4H-SiC (space group P63mc), Mo on Si's site, 4H polytype, charge +1, spin 1/2, on the quasi-cubic site of Si, about Cs symmetry, nucleus: C with 3 Si at 1.88 to 1.91 Å and 1 Mo at 1.98 Å, 1.98 Å from the atom with the most spin, mean of 2 alike
functional: DD-PBE0 on HSE06 geometries
isotropic ¹³C hyperfine coupling a: -12.5 MHz
axial ¹³C hyperfine coupling b (A∥ = a + 2b): 2.04 MHz
net spin on the atom (in its Voronoi cell): 0.019 electrons

C (space group Fd-3m), Cd on C's site, charge -1, spin 1/2, about C3v symmetry, nucleus: C with 4 C at 1.52 to 1.55 Å, 2.29 Å from the atom with the most spin, mean of 3 alike
functional: DD-PBE0 on HSE06 geometries
isotropic ¹³C hyperfine coupling a: 32.6 MHz
axial ¹³C hyperfine coupling b (A∥ = a + 2b): 4.38 MHz
net spin on the atom (in its Voronoi cell): 0.034 electrons